First-principles data

With r²SCAN on HSE06 geometries, we obtain for an aluminum monovacancy in alpha-alumina (R-3c) (charge +2, spin 3/2, about C1 symmetry, nucleus: O with 3 Al at 1.85 to 1.95 Å, 3.06 Å from the atom with the most spin) (remark: a lower, rearranged state exists; the state is in doubt; in a test radical the isotropic part was over 25% off the all-electron value) a ¹⁷O A_iso of -28.9 MHz and a ¹⁷O anisotropic HFCC A_aniso (A∥ = A_iso + 2A_aniso) of -35.1 MHz.
With HSE06, we obtain for interstitial Cu in monoclinic HfO2 (P21/c) (charge +2, spin 1/2, about Ci symmetry, nucleus: O with 1 Cu at 1.90 Å and 3 Hf at 2.14 to 2.20 Å, 1.9 Å from the atom with the most spin, mean of 2 alike) a ¹⁷O A_iso of -32.4 MHz, a ¹⁷O anisotropic HFCC A_aniso (A∥ = A_iso + 2A_aniso) of -16.6 MHz, an eQV_zz/h at the ¹⁷O nucleus of -3.29 MHz, a η_EFG of 0.48, a local spin population from Voronoi analysis of 0.090 electrons and a Ns↑ − Ns↓ in the atom's PAW sphere of 0.004 electrons.
Calculations on manganese substituting for gallium in IGZO (P2/m) (Ga and Zn ordered in rows, charge 0, spin 2, about Cs symmetry, nucleus: O with 1 Ga at 1.87 Å, 1 Mn at 1.97 Å and 1 Zn at 1.98 Å, 1.97 Å from the atom with the most spin, mean of 2 alike) with PBEsol on HSE06 geometries yield a ¹⁷O A_iso of -7.28 MHz, a ¹⁷O anisotropic HFCC A_aniso (A∥ = A_iso + 2A_aniso) of -0.59 MHz, an eQV_zz/h at the ¹⁷O nucleus of 4.03 MHz and a local spin population from Voronoi analysis of 0.083 electrons.
Calculations on the complex formed by nitrogen substituting for oxygen and germanium substituting for indium in bixbyite indium oxide (charge +3, spin 1/2, on the In site with 6 O at a mean 2.19 Å, about C1 symmetry, nucleus: O with 1 Ge at 1.93 Å and 3 In at 2.19 to 2.28 Å, 2.87 Å from the atom with the most spin) with r²SCAN on HSE06 geometries (remark: in a test radical the isotropic part was over 25% off the all-electron value) yield a ¹⁷O A_iso of -7.30 MHz and a ¹⁷O anisotropic HFCC A_aniso (A∥ = A_iso + 2A_aniso) of -3.62 MHz.
Calculations on an oxygen monovacancy in cubic yttrium oxide (Ia-3) (charge +1, spin 1/2, about C1 symmetry, nucleus: O with 4 Y at 2.24 to 2.34 Å, 4.54 Å from the atom with the most spin) with PBEsol on HSE06 geometries yield a ¹⁷O A_iso of -7.57 MHz, a ¹⁷O anisotropic HFCC A_aniso (A∥ = A_iso + 2A_aniso) of -1.92 MHz, an eQV_zz/h at the ¹⁷O nucleus of 0.62 MHz and a local spin population from Voronoi analysis of 0.032 electrons.
Calculations on the complex formed by an oxygen monovacancy and carbon substituting for silicon in α-quartz silica (charge -1, spin 1/2, about C1 symmetry, nucleus: O with 2 Si at 1.62 to 1.65 Å, 3.08 Å from the atom with the most spin) with PBEsol on HSE06 geometries yield a ¹⁷O A_iso of -11.1 MHz, a ¹⁷O anisotropic HFCC A_aniso (A∥ = A_iso + 2A_aniso) of -1.06 MHz, an eQV_zz/h at the ¹⁷O nucleus of -6.00 MHz and a local spin population from Voronoi analysis of 0.011 electrons.
With HSE06, we obtain for an oxygen monovacancy in disilicon dinitride oxide (Cmc2_1) (charge +1, spin 1/2, about Cs symmetry, nucleus: O with 2 Si at 1.62 to 1.63 Å, 3.68 Å from the atom with the most spin, mean of 2 alike) (remark: this charge is never the stable one) a ¹⁷O A_iso of -3.03 MHz, a ¹⁷O anisotropic HFCC A_aniso (A∥ = A_iso + 2A_aniso) of -0.40 MHz, an eQV_zz/h at the ¹⁷O nucleus of -5.40 MHz, a η_EFG of 0.07, a local spin population from Voronoi analysis of 0.002 electrons and an integrated p spin density inside the atomic PAW sphere of 0.002 electrons.
With PBEsol on HSE06 geometries, we obtain for boron substituting for germanium in hexagonal germanium dioxide (charge 0, spin 1/2, about C1 symmetry, nucleus: O with 2 Ge at 1.74 to 1.75 Å, 2.89 Å from the atom with the most spin) a ¹⁷O A_iso of -9.03 MHz, a ¹⁷O anisotropic HFCC A_aniso (A∥ = A_iso + 2A_aniso) of -5.02 MHz, an eQV_zz/h at the ¹⁷O nucleus of -7.16 MHz and a local spin population from Voronoi analysis of 0.030 electrons.
With HSE06, we obtain for an oxygen monovacancy in hafnium silicate (I4_1/amd) (charge -3, spin 1/2, about Cs symmetry, nucleus: O with 1 Si at 1.78 Å and 2 Hf at 2.05 to 2.17 Å, 3.79 Å from the atom with the most spin, mean of 2 alike) (remark: the state is in doubt) a ¹⁷O A_iso of -21.8 MHz, a ¹⁷O anisotropic HFCC A_aniso (A∥ = A_iso + 2A_aniso) of -1.58 MHz, an eQV_zz/h at the ¹⁷O nucleus of 2.53 MHz, a η_EFG of 0.79, a local spin population from Voronoi analysis of 0.015 electrons and a Ns↑ − Ns↓ in the atom's PAW sphere of 0.002 electrons.
With HSE06, we obtain for Ti on Zr's site in monoclinic ZrO2 (P21/c) (charge +2, spin 1, about C1 symmetry, nucleus: O with 3 Zr at 2.04 to 2.16 Å, 2.78 Å from the atom with the most spin) (remark: a lower, rearranged state exists) a ¹⁷O A_iso of -2.48 MHz, a ¹⁷O anisotropic HFCC A_aniso (A∥ = A_iso + 2A_aniso) of -2.61 MHz, an eQV_zz/h at the ¹⁷O nucleus of 0.74 MHz, a η_EFG of 0.38, a local spin population from Voronoi analysis of 0.028 electrons and a Ns↑ − Ns↓ in the atom's PAW sphere of 0.001 electrons.
Calculations on the complex formed by a native oxygen interstitial and a native oxygen interstitial in monoclinic gallium oxide (charge -1, spin 1/2, about Ci symmetry, nucleus: O with 3 Ga at 1.84 to 1.96 Å, 2.52 Å from the atom with the most spin, mean of 2 alike) with DD-PBE0 on HSE06 geometries (remark: this charge is never the stable one) yield a ¹⁷O A_iso of -7.83 MHz, a ¹⁷O anisotropic HFCC A_aniso (A∥ = A_iso + 2A_aniso) of -2.97 MHz, an eQV_zz/h at the ¹⁷O nucleus of 5.54 MHz and a local spin population from Voronoi analysis of 0.014 electrons.
With PBEsol on HSE06 geometries, we obtain for copper substituting for titanium in anatase (titanium dioxide) (charge +1, spin 2, about Cs symmetry, nucleus: O with 2 Ti at 1.92 Å and 1 Cu at 1.96 Å, 1.96 Å from the atom with the most spin) (remark: a lower, rearranged state exists) a ¹⁷O A_iso of -10.3 MHz, a ¹⁷O anisotropic HFCC A_aniso (A∥ = A_iso + 2A_aniso) of -7.64 MHz and a local spin population from Voronoi analysis of 0.194 electrons.